* MgCu2-type ScNi2: the RPA on the bulk modulus (on r²SCAN's orbitals) bulk modulus by the RPA 158.2 GPa
* TiVC2 in #166: the RPA on the bulk modulus (on r²SCAN's orbitals) bulk modulus by the RPA 283 GPa
* Sr2Pt2Ge in #15: the RPA on the bulk modulus (on r²SCAN's orbitals) bulk modulus by the RPA 76.6 GPa
* La4AsTe7 in P-4m2: the RPA on the bulk modulus (on r²SCAN's orbitals) bulk modulus by the RPA 63.8 GPa
* CuZn2AlSe4 in #121: the RPA on the bulk modulus (on r²SCAN's orbitals) bulk modulus by the RPA 68.8 GPa
* SrCu2Sn2 in C2/m: the RPA on the bulk modulus (on r²SCAN's orbitals) bulk modulus by the RPA 62 GPa
* Mg3AlN in #221: the RPA on the bulk modulus (on r²SCAN's orbitals) bulk modulus by the RPA 76.8 GPa
* antiperovskite Mg3SbN: the RPA on the bulk modulus (on r²SCAN's orbitals) bulk modulus by the RPA 87.5 GPa